{"formula": "hexagonal S2SnZn", "sg": "P63mc, no. 186", "case": "fixed SnZnSe2 cell", "xc": "rev-vdW-DF2", "direction-averaged hole mass mh (harmonic mean) [mₑ]": 0.750}
{"formula": "monoclinic Ge2MoSi4Ta2", "sg": "C2, no. 5", "xc": "r2SCAN meta-GGA", "E_form [eV per atom]": -0.30}
{"formula": "trigonal ordered In0.125Ga0.875Te0.375Se0.625", "sg": "P3m1, no. 156", "case": "-3% biaxial strain parallel to (0001)", "xc": "r²SCAN50", "theoretical minimum vertical band gap [eV]": 3.277}
{"formula": "trigonal NbRe2S4Se2", "sg": "P3m1, no. 156", "xc": "r²SCAN+D3(BJ)", "N(E) within ~0.2 eV of EF [states/eV per atom]": 0.677}
{"formula": "orthorhombic AgAl2Cu2Ni3", "sg": "Pmmm, no. 47", "xc": "MACE-MPA-0 (machine-learned potential)", "Hill shear modulus [GPa]": 62.59, "polycrystalline Young's modulus (Hill) [GPa]": 164.9, "Voigt-Reuss-Hill Poisson ratio ν_VRH": 0.317, "aggregate compressional wave velocity VP [km/s]": 5.516, "aggregate shear-wave velocity VS [km/s]": 2.853, "elastic Debye temperature θD [K]": 409.1}
{"formula": "tetragonal Gd2InNi2", "sg": "P4/mbm, no. 127", "xc": "PET-OMat-S (machine-learned potential)", "volume [Å^3/atom]": 20.7}
{"formula": "CaMg2Ru", "sg": "Cmcm", "xc": "DFT-LDA", "theoretical band gap Eg [eV]": 0.00}
{"formula": "tetragonal CrMoO8Sm2", "sg": "I-4m2, no. 119", "case": "+3% [001] uniaxial strain", "xc": "HSE06 hybrid DFT", "remark": "doubtful: the run may have ended in a false, metastable or unconverged electronic or spin state", "theoretical band gap Eg [eV]": 0.00}
{"formula": "monoclinic Al2SSe2", "sg": "Cc, no. 9", "xc": "PET-OMat-S (machine-learned potential)", "volume [Å^3/atom]": 25.2}
{"formula": "Cs4ZnCdSb2H2", "sg": "Pm", "case": "-0.5% uniaxial strain along [001]", "xc": "HSE06 hybrid DFT", "longest Cd bond length in the first coordination shell [Å]": 1.871}
{"formula": "RbAlSe2O8", "sg": "P-3m1", "case": "at 8 GPa", "xc": "mBJ", "theoretical minimum vertical band gap [eV]": 5.605}
{"formula": "tetragonal FeVW", "sg": "P4/nmm, no. 129", "xc": "LAK", "remark": "doubtful", "volume [Å^3/atom]": 14.5}
{"formula": "tetragonal ordered CoPdSb0.5As0.5", "sg": "P4mm, no. 99", "xc": "DFT (PBEsol)", "N(E) within ~0.2 eV of EF [states/eV per atom]": 0.202}
{"formula": "trigonal B2GaNP2", "sg": "P3m1, no. 156", "xc": "DFT (PBEsol)", "remark": "without LO-TO splitting", "highest-frequency Γ mode without LO–TO splitting [cm^-1]": 919}
{"formula": "cubic GaLi2Rh", "sg": "F-43m, no. 216", "case": "+2.4% biaxial strain parallel to (001), zero out-of-plane strain", "xc": "DFT (PBEsol)", "mean nearest-neighbor separation [Å]": 2.616, "shortest Li–X distance (X in the first shell) [Å]": 2.616, "longest Li bond length in the first coordination shell [Å]": 2.616}
{"formula": "tetragonal AlAu2Pd2", "sg": "I4/mmm, no. 139", "xc": "HSE06 hybrid DFT", "theoretical band gap Eg [eV]": 0.00}